Within r²SCAN, SrCuSi4O10 in P4/ncc is found to have a phonon cut-off frequency ν$_{max}$ of 1292 cm-1, a phonon band center of 493 cm-1, a Debye temperature from the first moment of the phonon density of states of 945 K, a largest phonon band gap of 180 cm-1, a vibrational energy at 0 K of 91.6 meV/atom and a heat capacity per unit mass at constant volume and 298 K of 0.612 J/g·K.

cubic Zn$_4$Te$_3$Se in P$\bar{4}$3m was studied in r2SCAN+rVV10, where its phonon cut-off frequency ν$_{max}$ equals 218 cm-1, its highest long-wavelength LO phonon frequency ω$_{LO}$ equals 218 cm-1, its phonon band center equals 134 cm-1, its Debye temperature from the first moment of the phonon density of states equals 258 K, its largest phonon band gap equals 10 cm-1 and its vibrational energy at 0 K equals 25.0 meV/atom.

orthorhombic BiSbS$_3$ in Pnma was studied in r2SCAN+rVV10, where its phonon cut-off frequency ν$_{max}$ equals 333 cm-1, its highest long-wavelength LO phonon frequency ω$_{LO}$ equals 333 cm-1, its phonon band center equals 162 cm-1, its Debye temperature from the first moment of the phonon density of states equals 311 K, its largest phonon band gap equals 12 cm-1 and its vibrational energy at 0 K equals 30.2 meV/atom.

monoclinic silver manganese aluminum sulfide (Ag$_2$Mn$_2$AlS$_6$) in C2/m was studied in r²SCAN (remark: may be too low, without LO-TO splitting), where its phonon cut-off frequency ν$_{max}$ equals 361 cm-1.

monoclinic thallium silver vanadium oxide (TlAgV$_2$O$_6$) in C2/c was studied in r²SCAN, where its phonon cut-off frequency ν$_{max}$ equals 963 cm-1, its highest long-wavelength LO phonon frequency ω$_{LO}$ equals 961 cm-1, its phonon band center equals 332 cm-1, its Debye temperature from the first moment of the phonon density of states equals 637 K, its largest phonon band gap equals 118 cm-1 and its vibrational energy at 0 K equals 61.8 meV/atom.

Within r2SCAN+U+rVV10, monoclinic manganese indium chloride (Mn$_3$In$_2$Cl$_8$) in C2/m is found to have a phonon cut-off frequency ν$_{max}$ of 284 cm-1, a highest long-wavelength LO phonon frequency ω$_{LO}$ of 281 cm-1, a phonon band center of 136 cm-1, a Debye temperature from the first moment of the phonon density of states of 261 K, a largest phonon band gap of 0 cm-1 and a vibrational energy at 0 K of 25.3 meV/atom.

SrCaCu2O4 in I4/mmm was studied in r²SCAN (remark: has imaginary modes; may be too low, without LO-TO splitting), where its phonon cut-off frequency ν$_{max}$ equals 588 cm-1.

cubic intermetallic NiCu$_7$ in Fm$\bar{3}$m was studied in r²SCAN, where its phonon cut-off frequency ν$_{max}$ equals 268 cm-1, its phonon band center equals 179 cm-1, its Debye temperature from the first moment of the phonon density of states equals 344 K, its largest phonon band gap equals 0 cm-1, its vibrational energy at 0 K equals 33.4 meV/atom and its heat capacity per unit mass at constant volume and 298 K equals 0.371 J/g·K.